Computed values

PW6B95-D3(BJ)//ωB97X-D3(BJ) predicts that the gas-phase MoO2Br2 + SiH(CH3)3 ligand-exchange product complex before dissociation into MoH(O)2Br and SiBr(CH3)3 (S = 0) (remark: not checked against measurements) has a ΔH(298 K) relative to separated reactants of -0.6 kJ/mol.
PBE0-D3(BJ)//ωB97X-D3(BJ) (ωB97X-V for some structures) predicts that the reactant complex (RC) for the addition reaction RuOF4 + H2O → Ru(OH)2F4 in the gas phase (S = 0) (remark: not checked against measurements) has a ΔH(298 K) relative to separated reactants of -42.3 kJ/mol.
PW6B95-D3(BJ)//ωB97X-D3(BJ) predicts that the reactant complex of the gas-phase abstraction Pt(MeCp)(CH3)3 + NH2 → Pt(MeCp)(CH2)(CH3)2 + NH3 (S = 1/2) (remark: not checked against measurements) has a ΔH(298 K) relative to separated reactants of -11.2 kJ/mol.
PW6B95-D3(BJ)//ωB97X-D3(BJ) predicts that an intermediate of the gas-phase ligand exchange Rh(acac)(cod) + AlH3 → RhH(cod) + AlH2(acac) (singlet, with both the old and the new bonds; acac: acetylacetonate, cod: 1,5-cyclooctadiene) (remark: not checked against measurements) has a ΔH(298 K) relative to separated reactants of -150.6 kJ/mol.